Computed values

The (312) facet of Ti2Al intermetallic in I4/mcm was studied in DFT (r2SCAN), where its γ_surf equals 1.8 J/m^2.
Within r²SCAN+rVV10, the (11-23) facet of Ce2FeRu3 intermetallic in R-3m is found to have a γ_surf of 1.8 J/m^2.
Cd2Zn2Te3Se(210) in C2 was studied in r²SCAN+rVV10, where its γ_surf equals 0.4 J/m^2.
Within DFT (r2SCAN), the (0001) facet of calcium iridium oxide (CaIr2O6) in P-31m is found to have a γ_surf of 0.9 J/m^2.
The (11-23) surface of As4SeS2 in R-3m was studied in r²SCAN+D4 (remark: perhaps lowered by a distortion), where its γ_surf equals 0.4 J/m^2.
Within DFT (r2SCAN), the (001) facet of strontium calcium scandium selenide (SrCa7Sc16Se32) in C2/m (remark: may be polar) is found to have a γ_surf of 0.6 J/m^2.
Within DFT (r2SCAN), the (010) facet of scandium nickel germanide (Sc2Ni3Ge5) in Cmc21 (no spin) is found to have a γ_surf of 0.9 J/m^2.
The (0001) surface of CrSiTe3 in R-3 was studied in r²SCAN+rVV10, where its γ_surf equals 0.1 J/m^2.
Within DFT-PBEsol, the (001) facet of hafnium tantalum carbide (HfTa2C2) in Immm is found to have a γ_surf of 3.1 J/m^2.
Within DFT (r2SCAN), the (10-1) facet of Ta4Nb4Ru intermetallic in C2/m is found to have a γ_surf of 2.7 J/m^2.
The (20-21) facet of CeCo3Cu2 intermetallic in P6/mmm was studied in RPBE, where its γ_surf equals 1.4 J/m^2.
The (102) surface of Zr4SiAs in Pmc21 was studied in DFT (r2SCAN), where its γ_surf equals 1.6 J/m^2.
The (0001) surface of KLaO2 in R-3m was studied in DFT (r2SCAN), where its γ_surf equals 0.6 J/m^2.
Within DFT-PBEsol, the (21-31) surface of beta-Nb2N in P-31m is found to have a γ_surf of 2.9 J/m^2.
Within DFT (r2SCAN), the (221) surface of TaZn3 in Pm-3m is found to have a γ_surf of 2.3 J/m^2.
Within r²SCAN+rVV10, CuAu-ordered GaAlAs2(112) is found to have a γ_surf of 0.9 J/m^2.